Computed values

## zinc-blende SiC, Sc(Si), charge state -1, free-carrier scattering neglected
r²SCAN + T-matrix and Boltzmann transport results
remark: this method missed its lab check on dopants that give free carriers; the defect's scattering is probably a little low; may not be converged in the phonon mesh
defect concentration giving ΔκL/κL,0 = −10% at room temperature: 4.5e+18 per cm³
defect concentration giving ΔκL/κL,0 = −50% at room temperature: 1.1e+20 per cm³